Crystal; Space group; Functional; Result
MoCo3Ga2; P4/mmm; r2SCAN; "Mo 4d orbital occupancy per atom 5.3; EF-referenced center of mass of the occupied Mo 4d partial DOS -2.99 eV; Co 3d orbital occupancy per atom 7.9; EF-referenced center of mass of the occupied Co 3d partial DOS -2.42 eV; Ga 4s orbital occupancy per atom 1.1; EF-referenced center of mass of the occupied Ga 4s partial DOS -7.94 eV"
monoclinic NaInSnBr₄; P2₁/m; r2SCAN+rVV10; "In 5s orbital occupancy per atom 1.9; indium 5s band centre (filled states only, valence band top at zero) -2.27 eV; In 5p orbital occupancy per atom 0.8; Sn 5s orbital occupancy per atom 1.9; tin 5s band centre (filled states only, valence band top at zero) -5.06 eV; Sn 5p orbital occupancy per atom 1.5"
orthorhombic BaRh₂Al₃; Cmcm; r2SCAN; "Ba 5p orbital occupancy per atom 5.9; EF-referenced center of mass of the occupied Ba 5p partial DOS -13.67 eV; Rh 4d orbital occupancy per atom 8.5; EF-referenced center of mass of the occupied Rh 4d partial DOS -2.68 eV; Al 3p orbital occupancy per atom 2.2; EF-referenced center of mass of the occupied Al 3p partial DOS -2.93 eV"
monoclinic NiTeSe₂; P2₁; r2SCAN+rVV10; "Ni 3d orbital occupancy per atom 8.8; nickel 3d band centre (filled states only, valence band top at zero) -1.61 eV; Te 5s orbital occupancy per atom 1.9; tellurium 5s band centre (filled states only, valence band top at zero) -11.75 eV; Te 5p orbital occupancy per atom 3.6; tellurium 5p band centre (filled states only, valence band top at zero) -4.05 eV"
orthorhombic TiFeGe₂; Pbam; r2SCAN; "Ti 3d orbital occupancy per atom 3.0; EF-referenced center of mass of the occupied Ti 3d partial DOS -2.02 eV; Fe 3d orbital occupancy per atom 6.9; EF-referenced center of mass of the occupied Fe 3d partial DOS -2.69 eV; Ge 4s orbital occupancy per atom 1.4; EF-referenced center of mass of the occupied Ge 4s partial DOS -9.23 eV"
trigonal MgPtPuO₆; P-31c; r2SCAN; "O 2p orbital occupancy per atom 4.7; oxygen 2p band centre (filled states only, valence band top at zero) -3.39 eV"
Cs3CaIn2Br9; P-3m1; r2SCAN+rVV10; "Cs 5p orbital occupancy per atom 6.0; EF-referenced center of mass of the occupied Cs 5p partial DOS -9.21 eV; In 5s orbital occupancy per atom 1.4; EF-referenced center of mass of the occupied In 5s partial DOS -4.76 eV; In 5p orbital occupancy per atom 1.3; Br 4p orbital occupancy per atom 5.6"
Y3Co2B2N3; I4/mmm; r2SCAN; "N 2p orbital occupancy per atom 4.1; EF-referenced center of mass of the occupied N 2p partial DOS -3.76 eV"
CsMnO4; Pnma; r2SCAN; "Cs 5p orbital occupancy per atom 5.9; cesium 5p band centre (filled states only, valence band top at zero) -5.08 eV; Mn 3d orbital occupancy per atom 4.7; manganese 3d band centre (filled states only, valence band top at zero) -3.91 eV; O 2p orbital occupancy per atom 4.6; oxygen 2p band centre (filled states only, valence band top at zero) -1.80 eV"
HBr phase III; -; r2SCAN+rVV10; "H 1s orbital occupancy per atom 0.6; hydrogen 1s band centre (filled states only, valence band top at zero) -4.70 eV; Br 4p orbital occupancy per atom 5.2; bromine 4p band centre (filled states only, valence band top at zero) -1.68 eV"
tetragonal BaPtIn₂Sn; I4mm; r2SCAN; "In 5p orbital occupancy per atom 2.1; EF-referenced center of mass of the occupied In 5p partial DOS -3.07 eV; Sn 5s orbital occupancy per atom 1.5; EF-referenced center of mass of the occupied Sn 5s partial DOS -7.18 eV; Sn 5p orbital occupancy per atom 3.0; EF-referenced center of mass of the occupied Sn 5p partial DOS -2.45 eV"
orthorhombic LaYCu₄; Immm; r2SCAN; "La 5d orbital occupancy per atom 2.5; EF-referenced center of mass of the occupied La 5d partial DOS -2.41 eV; La 4f orbital occupancy per atom 0.2; EF-referenced center of mass of the occupied La 4f partial DOS -1.95 eV; Y 4d orbital occupancy per atom 2.1; EF-referenced center of mass of the occupied Y 4d partial DOS -2.23 eV"
hexagonal Y₃IrPd₂In₃; P-62m; r2SCAN; "In 5s orbital occupancy per atom 1.1; EF-referenced center of mass of the occupied In 5s partial DOS -5.93 eV; In 5p orbital occupancy per atom 2.2; EF-referenced center of mass of the occupied In 5p partial DOS -2.62 eV"
monoclinic In₂ZrBr₄Cl₂; C2/m; r2SCAN+rVV10; "Cl 3p orbital occupancy per atom 5.4; chlorine 3p band centre (filled states only, valence band top at zero) -2.65 eV"
monoclinic KErW₂O₈; C2/c; r2SCAN; "O 2p orbital occupancy per atom 4.8; oxygen 2p band centre (filled states only, valence band top at zero) -2.04 eV"
orthorhombic KNaSe; Pnma; r2SCAN+rVV10; "K 3p orbital occupancy per atom 6.0; potassium 3p band centre (filled states only, valence band top at zero) -13.34 eV; Se 4p orbital occupancy per atom 5.4; selenium 4p band centre (filled states only, valence band top at zero) -0.69 eV"
monoclinic Yb(OH)₂Cl; P2₁/m; r2SCAN+rVV10; "Yb 5d orbital occupancy per atom 1.2; ytterbium 5d band centre (filled states only, valence band top at zero) -3.10 eV; Yb 4f orbital occupancy per atom 13; ytterbium 4f band centre (filled states only, valence band top at zero) -1.50 eV; O 2p orbital occupancy per atom 5.0; oxygen 2p band centre (filled states only, valence band top at zero) -3.05 eV"
monoclinic ScTi₅Ga₆; C2/m; r2SCAN; "Sc 3d orbital occupancy per atom 2.0; EF-referenced center of mass of the occupied Sc 3d partial DOS -2.12 eV; Ti 3d orbital occupancy per atom 2.9; EF-referenced center of mass of the occupied Ti 3d partial DOS -1.53 eV; Ga 4s orbital occupancy per atom 1.1; EF-referenced center of mass of the occupied Ga 4s partial DOS -6.96 eV"
C6H7Br4NTi; P21/c; r2SCAN+rVV10; "N 2p orbital occupancy per atom 3.6; nitrogen 2p band centre (filled states only, valence band top at zero) -4.76 eV; H 1s orbital occupancy per atom 0.7; hydrogen 1s band centre (filled states only, valence band top at zero) -5.06 eV; Ti 3d orbital occupancy per atom 2.3; titanium 3d band centre (filled states only, valence band top at zero) -2.12 eV"
orthorhombic Ag₇Au₂In₂Sn; Imm2; r2SCAN; "In 5p orbital occupancy per atom 2.5; EF-referenced center of mass of the occupied In 5p partial DOS -3.43 eV; Sn 5s orbital occupancy per atom 1.6; EF-referenced center of mass of the occupied Sn 5s partial DOS -7.67 eV; Sn 5p orbital occupancy per atom 3.3; EF-referenced center of mass of the occupied Sn 5p partial DOS -3.25 eV"
tetragonal BaMg₂Ga₂; I4/mmm; r2SCAN; "Ba 5p orbital occupancy per atom 6.0; EF-referenced center of mass of the occupied Ba 5p partial DOS -13.48 eV; Ga 4s orbital occupancy per atom 1.5; EF-referenced center of mass of the occupied Ga 4s partial DOS -6.02 eV; Ga 4p orbital occupancy per atom 3.2; EF-referenced center of mass of the occupied Ga 4p partial DOS -1.58 eV"
tetragonal Ti₄IrBi₂; I4/mcm; r2SCAN; "Bi 6p orbital occupancy per atom 3.8; EF-referenced center of mass of the occupied Bi 6p partial DOS -3.07 eV"
orthorhombic Sr₃Al₂Si₃; Cmcm; r2SCAN; "Al 3p orbital occupancy per atom 2.6; EF-referenced center of mass of the occupied Al 3p partial DOS -2.84 eV; Si 3p orbital occupancy per atom 3.5; EF-referenced center of mass of the occupied Si 3p partial DOS -2.73 eV"
monoclinic K₂CoF₄; C2/m; r2SCAN+U; "K 3p orbital occupancy per atom 6.0; potassium 3p band centre (filled states only, valence band top at zero) -12.00 eV; Co 3d orbital occupancy per atom 7.1; cobalt 3d band centre (filled states only, valence band top at zero) -2.15 eV; F 2p orbital occupancy per atom 5.8; fluorine 2p band centre (filled states only, valence band top at zero) -3.54 eV"